First-principles data

Calculations on Co2ClF5 (#5) with r2SCAN+U yield a total magnetic moment per atom of 0.00 μ_B/atom.
With r2SCAN, we obtain for InAu (#194) a calculated band gap Eg of 0.00 eV. As measured, InAu (phase not stated) has a band gap of 0 eV (a metal, no gap).
Calculations on V2MoO6 (P42/mnm) (double counting: fixed, kelvin: 600) with PBEsol+DMFT at 600 K with a fixed double counting, paramagnetic yield a DMFT-calculated electronic gap of the paramagnet of 0.0 eV, a DMFT mass renormalization of 2.6, an electronic specific heat coefficient γ per formula unit from dynamical mean-field theory of 86.4 mJ/(mol K²), a largest screened local moment along one axis from paramagnetic DMFT of 1.2 Bohr magnetons and a largest unscreened (instantaneous) local moment along one axis within DMFT of 1.82 Bohr magnetons.
With HSE06, we obtain for V2CdO4 (#88) a calculated band gap Eg of 2.80 eV.